{"formula": "amorphous In-Ga-Zn oxide (In:Ga:Zn = 4:1:1)", "case": "In atom (bonded to 5 O; 3.62 Å from the defect) at an O vacancy holding two H (charge 0; as two H on metals; the missing O was bonded to 3 In and 1 Zn; nearest metals In at 2.1 Å, In at 2.1 Å, In at 2.1 Å, In at 3.3 Å and In at 3.8 Å)", "xc": "LAK on r2SCAN geometries", "remark": "such values missed their lab check, which had only other elements; a learned potential made the glass; includes a lasting rearrangement of the glass", "quadrupole coupling C_Q of ¹¹⁵In [MHz]": 178}
{"formula": "a-InGaZnO (In:Ga:Zn = 5:1:6)", "case": "In atom (bonded to 6 O; 3.06 Å from the defect) at interstitial H (charge -1; as a hydroxyl; nearest metals Zn at 2.3 Å, Zn at 2.4 Å, In at 2.7 Å, In at 2.7 Å and In at 3.1 Å)", "xc": "r2SCAN", "remark": "such values missed their lab check, which had only other elements; a learned potential made the glass; metals trap two of the electrons, and in HSE06 such forms are almost never as stable as charge +1; includes a lasting rearrangement of the glass", "quadrupole coupling C_Q of ¹¹⁵In [MHz]": -198, "field-gradient asymmetry η": 0.37}